First-principles data

According to DFT (PBEsol), Pd8Ga (I4/mmm) has a lowest optical phonon at the zone centre (negative if imaginary) of 111.1 cm⁻¹. At the DFT (PBEsol) level, Cu₂IrFe (P4mm, #99) (remark: not the ground state) shows a magnetic moment of 0.16 μB/atom. According to PBE0-1/3+SOC, BiTeF (P6₃mc, #186) (biaxial ε_∥ = +2%, (0001) plane) has a volume of 29.1 Å³/atom. At the hybrid DFT (HSE06) level, Sn₂In (Fmmm, #69) shows a formation energy of 0.11 eV/atom. At the DFT (PBEsol) level, SnAuHf₆ (Pm3̄, #200) shows a formation energy of -0.31 eV/atom. At the hybrid DFT (HSE06) level, Ga₄Ca₂Sr (Immm, #71) (biaxial ε_∥ = +3.6%, (001) plane) shows a lowest optical phonon at the zone centre (negative if imaginary) of 60.20 cm⁻¹. According to DFT (r2SCAN), ZnCaLi₂Rb₂Se₄ (C222, #21) (remark: without LO-TO splitting) has a highest zone-center phonon of 400 cm-1. According to PET-OMAD-S (machine-learned potential), CaSrBaAs₂ (Cmc2₁, #36) has a lowest optical phonon at the zone centre (negative if imaginary) of 53.08 cm⁻¹.